Calculated properties

At the DFT (PBEsol) level, TaCoAl₁₀ [R3̄] (under biaxial strain of -1.6% in the (0001) plane) shows a lattice parameter a of 4.831 Å, a c lattice constant of 26.37 Å, a volumetric mass density of 4.764 g/cc, an average nearest-neighbor distance of 2.678 Å, a shortest Ta nearest-neighbour distance of 2.770 Å and a longest Ta bond length in the first coordination shell of 2.789 Å.

According to DFT (PBEsol), TiTaSi₂ [Pmm2] has a lattice parameter a of 3.510 Å, a lattice parameter b of 3.774 Å, a c lattice constant of 4.487 Å, a volumetric mass density of 7.963 g/cc and an average nearest-neighbor distance of 2.585 Å.